formula; symmetry; case; method; remark; result
monoclinic YScIn2N4(010) surface; P2_1/m; t_film = 6.6 Å; r2SCAN meta-GGA; -; surface energy 2.04 J/m2
hexagonal LuTeH(11-20) surface; P-6m2; t_film = 7.7 Å; HSE06 hybrid DFT; -; theoretical smallest direct gap 2.170 eV
tetragonal Mg2AgInTe4; I-42m; -; r2SCAN meta-GGA; -; "lattice constant a 6.520 Å; lattice constant c 12.78 Å"
trigonal In3SeF7; P3m1; -; rVV10; -; "shear modulus (Hill average) 7.90 GPa; Young's modulus (Hill average) 20.66 GPa; elastic constant C11 66.79 GPa; elastic constant C12 23.63 GPa; elastic constant C13 3.78 GPa"
trigonal KIrS2(11-20) surface; P-3m1; t_film = 3.7 Å; HSE06 hybrid DFT; -; "mean distance to the nearest neighbour 2.474 Å; distance between the film's outermost nuclei 2.949 Å; shortest distance between two atoms 2.217 Å"
trigonal NbWSe3Te; P3m1; Br substitutional on Te (site 2 of 2), 1 out of 6; HSE06 hybrid DFT; -; density of states within about 0.4 eV of the Fermi level 0.375 states/eV per atom
monoclinic ZrGeO4; C2/c; Si substitutional on Ge, 1 out of 4; DFT-LDA; doubtful: it includes the strain energy of another functional's geometry; substitution energy -3.44 eV
tetragonal Pd5Ni(110) surface; P4/mmm; t_film = 3.8 Å; HSE06 hybrid DFT; -; magnetic moment 0.51 μB/atom
CrGe; -; (10-10) surface slab, thickness ~12 Å, Ga replacing the outermost Ge atoms; HSE06 hybrid DFT; -; work function 4.47 eV
tetragonal Mg2Pt9Sb; P4/mmm; neutral Mg vacancy defect, cell size N_atoms = 24; optB86b-vdW; -; density of states within about 0.4 eV of the Fermi level 0.701 states/eV per atom
fluorite-type PtIn2; -; Si substitutional on In, 1 out of 16; r2SCAN meta-GGA; -; "lattice constant a 6.368 Å; mean distance from the doped site to its 4 nearest neighbours 2.543 Å; change in volume per atom -1.664 %"
hexagonal RuB(10-10) surface; P6_3/mmc; t_film = 9.8 Å; HSE12s; doubtful: it includes the strain energy of another functional's geometry; surface energy 2.39 J/m2